Simulation summary

According to PBEsol, the (010) surface plane of Sr$_3$Pd$_2$As$_3$ (strontium palladium arsenide) [Cmcm] (11.2-Å-thick slab) has a work function of 3.26 eV. At the TM level, Cs2NaCrF6 [Fm-3m] shows a largest spin moment on one atom of 2.786 μB. According to PBEsol, a neutral Pb monovacancy (V$_\text{Pb}$) in Pb$_2$Cs$_2$STe$_2$ [C2/m] (28-atom supercell, referenced to the pure elements) has a formation energy of 0.97 eV. According to PBEsol, Cu substituting for Pt in PtAs [P-3m1] (1 in 18) has a substitution energy of 1.11 eV. According to r²SCAN+D4, the (010) surface plane of LaPTe [Pnma] (10.1-Å-thick slab) has a computed band gap of 0.00 eV. According to HSE06+D3(BJ), a neutral Se interstitial (Se$_\text{i}$) in AlSbSe$_4$ [C2/m] (36-atom supercell) has a density of states within about 0.4 eV of the Fermi level of 0.237 states/eV per atom. At the PBEsol+DMFT level, the (10$\bar{1}$0) surface plane of HfRhGe (hafnium rhodium germanide) [P$\bar{6}$2m] (5.7-Å-thick slab) shows a largest lasting moment of a d shell in the paramagnet of 0.093 μB, a largest instantaneous moment of a d shell of 1.255 μB and a mass enhancement of the quasiparticles of 1.063. According to r²SCAN+D3(BJ)-ATM, a neutral Ti monovacancy (V$_\text{Ti}$) (site 1 of 2) in Ti$_2$ZrGeO$_8$ [Cmm2] (48-atom supercell) has a net spin moment of the cell of 2 μB and a largest spin moment on one atom of 0.725 μB.